Simulation summary

crystal & symmetry & case & method & result \\
\hline
LaFI2 & R3m & - & SevenNet-0+D3(BJ) (machine-learned potential) & elastic constant C44 5.12 GPa; Poisson's ratio (Hill average) 0.302 \\
In4SnTe4 & Pa-3, #205 & - & r2SCAN+D3(BJ)-ATM & volume 34.3 Å³ per atom \\
MoReS4 & P-6m2 & at 0.5 GPa & rev-vdW-DF2 & density of states within about 0.2 eV of the Fermi level 0.604 states/eV per atom; spin polarisation near the Fermi level 4.20 %; largest spin moment on one atom 0.133 μB \\
CdPtSi & Pnma & - & r2SCAN & density 11.00 g/cm³; mean distance to the nearest neighbour 2.563 Å; lattice constant a 6.646 Å; lattice constant b 3.872 Å; lattice constant c 7.877 Å; mean distance from the Cd site to its 16 nearest neighbours 3.150 Å \\